With ωB97M-V//ωB97X-D3(BJ), we obtain for gaseous CoCp(NMe3)⁻ (in loosely held pieces, anion of: (cyclopentadienyl)(trimethylamine)cobalt) (remark: the ion is at best metastable) a ground-state spin multiplicity (2S + 1) of 4.

Calculations on gaseous Ru(NH2)3F2 with ωB97M-V//ωB97X-D3(BJ) yield a spin multiplicity of the ground state of 2.